DFT results

- Zn2SSe (space group Cm), (010) surface, 9.7 Å film: DFT (PBE) (remark: doubtful: it includes the strain energy of another functional's geometry) specific surface energy 0.45 J m-2
- Pd3Ag (space group I4/mmm), (100) surface, 3.9 Å film: PET-OMat-S (machine-learned potential) specific surface energy 1.29 J m-2
- K2Na3Cl5 (space group #139), (100) surface, 8.4 Å film: PBE+D3 (remark: doubtful: it includes the strain energy of another functional's geometry) specific surface energy 0.37 J m-2
- ZnSb2 (space group #205), (001) surface, 13.1 Å film: optB88-vdW (remark: doubtful: it includes the strain energy of another functional's geometry) specific surface energy 0.39 J m-2
- cubic BaCl2 (space group Fm-3m), (111) surface, 12.5 Å film: DFT (r2SCAN) specific surface energy 0.22 J m-2
- Rh3Si2 (space group #164), (0001) surface, 20.2 Å film: DFT (PBEsol) specific surface energy 1.91 J m-2
- Cu3Al2 (space group #12), (001) surface, 12.9 Å film: DFT (PBE) specific surface energy 1.37 J m-2
- TiTaRu4Al2 (space group #166), (11-20) surface, 8.6 Å film: PET-OMAD-S (machine-learned potential) specific surface energy 2.75 J m-2
- Ga2SiTe (space group P3m1), (11-20) surface, 4.1 Å film: PET-MAD-S 1.6 (machine-learned potential) specific surface energy 0.53 J m-2
- TaNbN2 (space group #164), (10-10) surface, 5.0 Å film: DFT (PBEsol) specific surface energy 2.34 J m-2
- trigonal tellurium, (0001) surface, 4.0 Å film: DFT (r2SCAN) specific surface energy 0.39 J m-2
- CaAl2Ge2 (space group #164), (11-20) surface, 8.4 Å film: PBEsol+D3(BJ) (remark: doubtful: it includes the strain energy of another functional's geometry) specific surface energy 1.20 J m-2
- triiron aluminide (Fe3Al) (space group #225), (110) surface, 4.0 Å film: DFT (PBEsol) specific surface energy 2.43 J m-2
- molybdenum monocarbide (MoC) (space group #194), (10-10) surface, 5.0 Å film: PW91 (remark: doubtful: it includes the strain energy of another functional's geometry) specific surface energy 2.29 J m-2
- GePbCSn (space group #160), (11-20) surface, 4.1 Å film: PW91+SOC (remark: doubtful: it includes the strain energy of another functional's geometry) specific surface energy 0.49 J m-2
- W2Mo (space group P-3m1), (10-10) surface, 11.6 Å film: PET-OMAD-S (machine-learned potential) specific surface energy 3.62 J m-2
- Rh2O3(II)-type alumina, (100) surface, 14.2 Å film: rigid-ion Morse (force field) specific surface energy 2.62 J m-2; vs experimental value: Al2O3 (phase not stated): mean surface energy 0.905 J/m² (face)
- NbSiAs (space group #129), (100) surface, 8.7 Å film: DFT (PBEsol) specific surface energy 2.10 J m-2
- fcc La (space group Fm-3m), (001) surface, 5.1 Å film: PET-OMAD-S (machine-learned potential) specific surface energy 0.59 J m-2
- MnS (space group Fm-3m), (110) surface, 6.8 Å film: PET-OMat-S (machine-learned potential) specific surface energy 0.75 J m-2
- Ge5STe4 (space group Cm), (010) surface, 4.1 Å film: PET-OMat-S (machine-learned potential) specific surface energy 0.18 J m-2
- InAlSbBi (space group R3m), (11-20) surface, 6.9 Å film: SevenNet-0 (machine-learned potential) specific surface energy 0.32 J m-2
- CoFe (space group Cmmm), (100) surface, 8.4 Å film: MACE-MPA-0 (machine-learned potential) specific surface energy 2.60 J m-2
- HfMoN2 (space group P-6m2), (11-20) surface, 10.8 Å film: DFT (PBEsol) specific surface energy 1.65 J m-2